First-principles data

When non-polar orthorhombic Hf$_{0.5}$Zr$_{0.5}$O$_2$ (space group Pbcn) doped with 9.38 cat.% Ti (zero pressure, one Zr$_{15}$Hf$_{14}$Ti$_3$O$_{64}$ SQS) is calculated with r2SCAN+rVV10 (remark: not checked against measurements), the shortest pseudocubic lattice parameter is 4.928 angstrom, the b$_{pc}$ (a$_{pc}$ ≤ b$_{pc}$ ≤ c$_{pc}$) is 5.163 angstrom and the longest pseudocubic lattice parameter is 5.642 angstrom.
When the gas-phase reaction [InMe2I]2 → 2 InMe2I is calculated with a collision-limit estimate on CCSD(T)//PBE0-D3(BJ) (remark: not checked against measurements), the log10 of an upper bound on the high-pressure rate constant in s⁻¹ at 200 °C is 6.2, the log10 of an upper bound on the high-pressure rate constant in s⁻¹ at 300 °C is 8.5 and the log10 of an upper bound on the high-pressure rate constant in s⁻¹ at 400 °C is 10.1.
We ran r2SCAN+rVV10 on one Kr atom in glassy HfSiO$_4$ (static geometry at the minimum-energy site of one simulation cell, centre 2.77 Å from the closest atom of the guest-free glass, closest contact Kr···O = 2.85 Å) (remark: a learned potential made the glass) and found that its highest harmonic vibrational wavenumber of the guest in the rigid glass is 120 1/cm, its harmonic wavenumber ν̃ of the 2nd highest guest mode in a rigid glass matrix is 100 1/cm and its harmonic wavenumber ν̃ of the 3rd highest guest mode in a rigid glass matrix is 60 1/cm.
When dissociation of H from adsorbed SiHOC(CF$_3$)(CHC(CF$_3$)(O)), leaving SiOC(CF$_3$)(CHC(CF$_3$)(O))* with H* also adsorbed, at Ir(111) is calculated with optB88-vdW//rev-vdW-DF2 (remark: not checked against measurements), the ΔE$_{rxn}$ (species adsorbed separately) is 0.02 eV.
When Sb replacing Mg (Sb$_{\mathrm{Mg}}$) in periclase (magnesia) (N$_{defect}$ = 1e20 cm^-3, charge state +1, free-carrier scattering omitted) is calculated with HSE06 (partly with r2SCAN force constants) + T-matrix and Boltzmann transport (remark: the same calculation in r2SCAN missed its lab check on dopants that give free carriers; the defect's scattering is probably a little low), the average inverse phonon lifetime due to defects at 2 THz is 2.0 ns⁻¹, the average inverse phonon lifetime due to defects at 3 THz is 22 ns⁻¹, the average inverse phonon lifetime due to defects at 4 THz is 340 ns⁻¹, the average inverse phonon lifetime due to defects at 6 THz is 200 ns⁻¹, the average inverse phonon lifetime due to defects at 8 THz is 150 ns⁻¹ and the average inverse phonon lifetime due to defects at 12 THz is 190 ns⁻¹.
We ran r2SCAN+rVV10 on the reaction H2O(g) → OH* + H* (dissociative adsorption; OH goes to the Si atom and H to the Ge atom) at neighbouring atoms of two dimers in one row (bare Si and bare Ge) on clean Si(001)-(2×1) surface (surface supercell of 2.36 nm²) (remark: the adsorbed state is at another site) and found that its ΔE$_{ZPE}$ of the intrinsic activation barrier (adsorbed state → TS) is -0.15 eV and its ZPE shift of the initial-state adsorption energy (before reaction) is 0.11 eV.
When an O vacancy near an interface of the HfO$_2$/SiO$_2$/Si(001) stack (2.1 Å into the amorphous SiO2 from interface 2, the first interface of SiO2 with HfO2, at a site bonded to 2 Si) is calculated with HSE06 (remark: one site in one model), the net magnetic moment (spin only) in charge state +2 is 0.00 μB and the shortest Si-Si distance across the vacancy in charge state +2 is 4.65 angstrom.
We ran r2SCAN+rVV10 on HfI$_4$ on an amorphous SiO$_2$ film surface with [OH] = 4.1 nm⁻² (adsorbed without dissociation, 0.69/nm²) (remark: one small patch, and a learned potential made the glass; the surface is metastable, as it has a lower form) and found that its shortest Hf-O bond length between adsorbate and surface is 2.27 angstrom, its minimum H-bond length, surface O-H···I (H···acceptor distance) is 2.65 angstrom and its maximum change in Hf–I bond length upon adsorption is 0.154 angstrom.
When Mo deposition on an Mo(110) substrate by thermal ALD with sequential exposures to MoF$_5$ and then NH$_3$ (doses: 10 Pa for 2 s then 100 Pa for 10 s, with 5 s purges) is calculated with a mean-field microkinetic model on optB88-vdW//rev-vdW-DF2 (worse than guessing on published processes) (remark: this model missed its lab check; no growth of Mo, with solid MoN favoured; that may be false, as this functional puts deposition too far uphill; not yet steady), the net Mo GPC at 100 °C is 0.011 atoms/nm².
We ran RPBE//r2SCAN+rVV10 on the reaction NMe3 → C3H8N* + H* (by C-H scission, with the H going to the surface's N; NMe3 = trimethylamine) on clean (100) surface of TiN (supercell area of 1.16 nm²) (remark: r2SCAN+rVV10 missed its lab check on barriers) and found that its energy barrier with respect to the adsorbed state is 1.64 eV and its energy of the transition state with respect to the separated reactants is 1.72 eV.
We ran DD-PBE0 on an O vacancy holding two H in amorphous In-Ga oxide (In:Ga = 1:2) (site-averaged, E$_F$ at the CBM, relative to ½O$_2$ and ½H$_2$) (remark: a learned potential made the glass; not checked against measurements) and found that its formation energy in charge state +2 is 4.00 eV and its formation energy in charge state 0 is 3.88 eV.
When the gas-phase dissociative ionization e⁻ + AlCl(NCO) → Al(NCO)⁺ + Cl + 2 e⁻ is calculated with ωB97M-V//ωB97X-D3(BJ) (remark: not checked against measurements), the thermodynamic threshold energy at 0 K is 12.10 eV.
When the reaction AlH(N(CH3)2)2* → AlH(N(CH3)2)* + N(CH3)2* on Al-terminated Al3Ta(110) is calculated with harmonic transition-state theory on r2SCAN+rVV10//rev-vdW-DF2 (remark: the same calculation in rev-vdW-DF2 missed its lab check on barriers), the log10 k$_{fwd}$ (s⁻¹) at 200 °C is 1.2, the log10 k$_{fwd}$ (s⁻¹) at 300 °C is 3.3, the log10 k$_{fwd}$ (s⁻¹) at 400 °C is 4.8, the log10(k$_{rev}$/s⁻¹) at 300 °C, per site at unit coverages is 7.5 and the reactive sticking coefficient at 300 °C (log10) is 0.0.
When gaseous Mn(O2CH)2⁺ (quintet, cation of: bis(formato)manganese) is calculated with ωB97X-D3(BJ), the ZPE is 1.327 eV.
When interstitial Na in Si2N2O [Cmc21] (in the lowest form on its migration path) is calculated with r2SCAN (remark: not checked against measurements), the relaxation volume ΔV$_{rel}$ of the +1 charge state, Fermi energy at the valence band edge is -0.2 Å^3 and the relaxation volume (charge state +1, electron reservoir at the CBM) is 10.5 Å^3.
We ran r2SCAN+rVV10 on the reaction SiMe3(NMe2) → SiMe3* + NMe2* (dissociative adsorption) on bare (0001)-oriented α-Al$_2$O$_3$ substrate (surface supercell of 1.37 nm²) (remark: not checked against measurements) and found that its E$_{ads}$ before reaction (negative = bound) is -2.36 eV, its product energy referenced to the separated reactants is -1.35 eV and its reaction energy relative to the separated reactants, product at the best site found is -1.40 eV.
When [Zr(OH)$_5$(H$_2$O)]− in water (distorted coordination octahedron, total spin 0) is calculated with B3LYP-D4/C-PCM with no outer waters, the highest ν$_{harm}$ is 3845 1/cm.
We ran optB86b-vdW on r2SCAN geometries on dissolved Cu in Ta4N3 [I4/mmm] (an ordered alloy, rich limits set by the pure elements or spontaneous vacancies, ignoring other compounds) (remark: not checked against measurements; this route is in doubt) and found that its Ta-rich equilibrium activation enthalpy of interstitial diffusion, with its most stable site as the zero of energy is 5.88 eV and its N-rich equilibrium activation enthalpy of interstitial diffusion, with its most stable site as the zero of energy is 6.68 eV.
We ran TASK on r2SCAN geometries on InGaZnO4 (R3m) with Y on 25% of the Ga sites (3.1×10²¹ cm⁻³) (crystal with Ga and Zn in separate layers, periodic array of neutral dopants, at the undoped r2SCAN lattice, no spin-orbit coupling) (remark: the same calculation in HSE06 missed its lab check) and found that its calculated change in the gap between the host-like VBM and CBM on doping is 0.200 eV.
We ran r2SCAN+rVV10//rev-vdW-DF2 on the reaction Ru(EtCp)(dmpd)* → Ru(cyclo[C(CHCH3)CHCHCHCH])(dmpd)* + H* on Ru(0001) precovered with 0.6 dmpd per nm² (1.59 nm² cell, dmpd: 2,4-dimethylpentadienyl) (remark: the same calculation in rev-vdW-DF2 missed its lab check on clean surfaces' barriers) and found that its reaction barrier measured from the adsorbed reactant is 0.33 eV.
We ran r2SCAN+rVV10 on COS on hydroxylated monoclinic HfO$_2$($\bar{1}$11) with 2.3 terminal and 2.3 bridging OH per nm² (adsorbed without dissociation, 0.76/nm²) (remark: at best metastable, as a reacted form is lower in r2SCAN+rVV10) and found that its distortion energy of the surface on adsorption is 0.98 eV, its E(adsorbate in adsorbed geometry) − E(relaxed free adsorbate) is 1.91 eV, its adsorbate-surface interaction energy E$_{int}$ at the adsorbed geometry is -3.66 eV, its non-local van der Waals contribution to the adsorption energy is -0.32 eV, its ΔE$_{ZPE}$ on adsorption is 0.06 eV and its highest normal-mode wavenumber of the adsorbate in the harmonic approximation is 1523 1/cm.
When the gas-phase reaction C6H5NH2 + cyclo[OSiH2OSiH2] → C6H5NHSiH2OSiH2OH (second reactant: a molecular model of a siloxane ring of two Si; surface modeled: silica) is calculated with PW6B95-D3(BJ)//ωB97X-D3(BJ) (remark: not checked against measurements), the enthalpy change from reactants to products at 298 K is -91.5 kJ mol⁻¹.
When Y-doped wurtzite GaN with Y on 41.7% of cation sites (zero pressure, one Ga$_{28}$Y$_{20}$N$_{48}$ SQS) is calculated with r2SCAN+rVV10 (remark: not checked against measurements), the thickness-mode electromechanical coupling coefficient kt² is 14.6 %.
When F replacing C (F$_{\mathrm{C}}$) in 4H-silicon carbide [P6$_3$mc, #186] (4H polytype, charge 0, spin 1/2, on the quasi-cubic site of C, about Cs symmetry, nucleus: F with 1 Si at 1.65 Å, part of the defect, 2.27 Å from the atom with the most spin) is calculated with PBEsol on HSE06 geometries, the local spin population from Voronoi analysis is 0.018 electrons.